PBEsol gives the (010) surface of Ba2Si (Pnma) (7.9 Å film) an ionization energy of 2.29 eV. r²SCAN predicts that a neutral Y interstitial in Y8SiSe3S4 (R-3m) (32-atom cell) has a density of states within about 0.4 eV of the Fermi level of 0.417 states/eV per atom. r²SCAN predicts that a neutral Y-on-Tl antisite (site 1 of 2) in YTl2GaI6 (R3) (30-atom cell) has a computed widest gap near the Fermi level of 1.800 eV and a computed gap between filled and empty levels of 0.852 eV. r²SCAN gives the (10-10) surface of ZrGe2O6 (P-31m) (12.7 Å film) a surface energy of 1.68 J/m2. HSE06 predicts that an Ag2HgGeS3Se(010) slab (No. 8) (15.9 Å film) has a computed band gap of 1.69 eV. r2SCAN+D3(BJ) gives GaAl3B2P6 (No. 5) a computed widest gap near the Fermi level of 1.098 eV and a computed gap between filled and empty levels of 1.098 eV. PET-MAD-S 1.6 (machine-learned potential) predicts that a HfV6Ge6(10-11) slab (No. 191) (11.7 Å film) has a surface energy of 2.02 J/m2. r²SCAN predicts that a sulfur dopant on a selenium site (site 3 of 3) in enargite-type Cu3PSe4 (1 in 16) has a substitution energy of -0.27 eV.